Calculated properties

crystal  space group  case  theory  remark  result  measured
cubic ordered InAs₀.₇₅P₀.₂₅  P4̄3m, No. 215  -  PBEsol  -  volume 27.5 Å³ per atom  -
Pb2ZrFeO6  Fm-3m  -  PBE  -  volume 12.7 Å³ per atom  -
trigonal barium chloride  P3̄m1, No. 164  -  PBE+D3(BJ)  -  density 3.295 g/cm³; mean distance to the nearest neighbour 3.069 Å; lattice constant a 4.755 Å; shortest distance from Ba to another atom 3.069 Å  BaCl2 (orthorhombic, Pnma): density = 3.86 g/cm³ (298 K)
hexagonal MoSSe  P6̄m2, No. 187  -  GFN1-xTB (tight binding)  doubtful: it relaxed to a cell whose proportions differ from the given one's by over 8%  hole mass (harmonic mean over directions) 1.460 m_e  -
rhombohedral Mg₂AsF  R3̄m, No. 166  under 10 GPa pressure  PBEsol  -  calculated band gap 1.01 eV  -
monoclinic ordered In₀.₂₅Al₀.₇₅N  Pm, No. 6  at the lattice parameters of GaAl₃N₄  PBE  -  mean electron mass 0.28 electron masses  -
rhombohedral Ta₂NbN₃  R32, No. 155  under biaxial strain of -1.6% in the (101̄0) plane  r2SCAN  -  lowest optical phonon at the zone centre (negative if imaginary) 221.1 cm⁻¹  -
rhombohedral ordered AlP₀.₇₅As₀.₂₅  R3̄m, No. 166  -  PBE  -  density of states within about 0.2 eV of the Fermi level 0.292 states/eV per atom  -
monoclinic AgCu₅Sn₂  Pm, No. 6  under biaxial strain of -1% in the (010) plane  PET-MAD-S 1.6 (machine-learned potential)  -  energy relative to the unstrained cell 1.347 meV/atom; mean in-plane stress, positive in tension -1.419 GPa  -
rhombohedral PbB₂GeO₆  R3̄, No. 148  -  MACE-MPA-0 (machine-learned potential)  -  elastic constant C44 40.14 GPa; Poisson's ratio (Hill average) 0.304; longitudinal speed of sound in a polycrystal 5.746 km/s; transverse speed of sound in a polycrystal 3.050 km/s; elastic Debye temperature 451.4 K  -
orthorhombic TaW₂ZrS₈  Pmm2, No. 25  -  PBE+D3(BJ)  -  energy of formation -1.07 eV per atom  -
hexagonal SbSe  P6₃/mmc, No. 194  -  PBE+rVV10L  doubtful  density of states within about 0.2 eV of the Fermi level 0.518 states/eV per atom; mean Fermi velocity 7.219 10⁵ m/s  -